When Al2 B12 C1 N13 [#1] (two widely spaced dopants) is calculated with r²SCAN+rVV10, the net μ_spin per cell is 2 Bohr magnetons and the largest local spin magnetic moment μ_spin is 0.264 Bohr magnetons.
We ran PW91 on Ge1 Si1 Zr2(0 1 0) [#11] (3.9 Å thin film) (remark: doubtful: it includes the strain energy of another functional's geometry) and found that its E_surf is 1.7 J/m2.
We ran r²SCAN on neutral Cu_i in C3 Nb1 Si2 [#119] (30-atom supercell) and found that its mean density of states in a window of roughly ±0.4 eV centred on E_F is 0.314 states/eV per atom.
We ran r²SCAN on the (010) surface of GdYGe2 [Amm2] (4.3 Å film) and found that its net spin moment is 2.1 μB/atom.
When Fe_In in In1 N2 Sc1 [#166] (1 in every 8 substituted) is calculated with HSE06, the theoretical energy separation between the highest filled and lowest empty states is 1.738 eV, the net μ_spin per cell is 5 Bohr magnetons and the largest local spin magnetic moment μ_spin is 3.928 Bohr magnetons.
We ran r²SCAN on Ga5 Pd1 [#140] and found that its mean density of states in a window of roughly ±0.4 eV centred on E_F is 0.236 states/eV per atom.
Experimentally, AlN (P63mc) has a band gap of 6.2 eV (wurtzite, 298 K). We ran HSE06@PBE on aluminium nitride and found that its theoretical maximum bandgap in the neighbourhood of the Fermi energy is 5.527 eV and its theoretical energy separation between the highest filled and lowest empty states is 5.527 eV.
Experimentally, Ge (Fd-3m) has a bulk modulus of 75 GPa (diamond, 300 K). We ran r²SCAN on diamond-cubic Ge [Fd-3m] and found that its bulk modulus B is 71 GPa.
Experiment gives Al0.5In0.5N (alloy, wurtzite, P63mc) an optical gap of 2.56 eV (film, sputtered on sapphire, degenerate n-type 10^20-10^21 cm-3, Burstein-Moss shifted). We ran PBEsol on Al1 In1 N2 [#156] (with +1.6% equibiaxial strain parallel to (0001) in the ordered crystal's frame) and found that its theoretical maximum bandgap in the neighbourhood of the Fermi energy is 0.974 eV and its theoretical energy separation between the highest filled and lowest empty states is 0.974 eV.
Experiment gives bulk SiC (3C, F-43m) a smallest direct gap of 6.0 eV (298 K). When wurtzite carborundum(10-10) (slab thickness 5.4 Å, H-passivated) is calculated with HSE06@PBE, the theoretical E_g^dir is 4.539 eV.
When Hg1 N1 P1 Sn1(11-20) [#156] (3.9 Å thin film) is calculated with PBE, the electron affinity χ is 3.9 eV.
When a (0001) surface slab of trisilicon tetranitride (with a thickness of about 7 Å) is calculated with HSE06@PBE, the theoretical E_g^dir is 3.337 eV.
When Ag1 Cu2 Ti1 W1(1 1 0) [#107] (3.8 Å thin film) is calculated with PBEsol, the E_surf is 1.9 J/m2.
When a 2D sheet of magnesium aluminium hydride [#164] (2 layers thick) is calculated with PBE+D3(BJ), the ionisation energy is 7.8 eV.
When the (11-20) surface of HgZnTe2 [R3m] (11.1 Å film) is calculated with HSEsol, the theoretical E_g^dir is 1.565 eV.
We ran r²SCAN on anti-CdI2-type dititanium monoxide(10-10) (12.9 Å thin film) and found that its mean density of states in a window of roughly ±0.2 eV centred on E_F is 0.989 states/eV per atom.
We ran PBE on Cr1 W4(0001) [#166] (9.0 Å thin film) and found that its E_surf is 3.7 J/m2.
When neutral V_Al (8-fold site) in Al3 Cu2 Ir1 [#65] (relative to the pure elements, supercell of 24 atoms) is calculated with LDA (remark: doubtful: it includes the strain energy of another functional's geometry), the E_f is 1.9 eV.
When O_N in Al1 In1 N1 Sb1 [#160] (1 in every 7 substituted) is calculated with LDA, the ΔE_sub is -2.5 eV.
We ran PBEsol on a (110) film of TaC (about 8 Å thick) and found that its mean density of states in a window of roughly ±0.2 eV centred on E_F is 0.353 states/eV per atom.
We ran HSE06@PBE on Cs3HBr2 [P-6m2] and found that its theoretical E_g^dir is 3.952 eV.
When Al1 As2 Ga1(1 0 0) [#31] (8.1 Å thin film) is calculated with PBE, the E_surf is 0.6 J/m2.
We ran PBE on O4 Si1 Sn1(0 1 0) [#65] (13.0 Å thin film) and found that its electron affinity χ is 5.9 eV.
When a 2D sheet of Nb1 Se4 W1 [#8] (1 ML) is calculated with LDA, the theoretical band gap is 0.0 eV.